Simulation summary

[HISS] V_Si + 4 H near the Si4O5N2/Si(001) interface, at a depth of 1.0 Å in the Si from interface 1 (remark: one site in one model; shallow levels aren't counted): stable charge across the gap of Si = 0.00 e
[HSE06] an O vacancy with added 2 F near the interface of monoclinic HfO2(001) on amorphous SiO2, 0.7 Å into the monoclinic HfO2 from interface 1 (remark: one site in one model; includes a wider rearrangement of the stack; not checked against measurements): binding energy (positive if bound) relative to 2 free F atoms (charge +2 before and after) = 6.01 eV, binding energy (positive if bound) relative to 2 free F atoms (Fermi level at the VBM of monoclinic HfO2) = 6.01 eV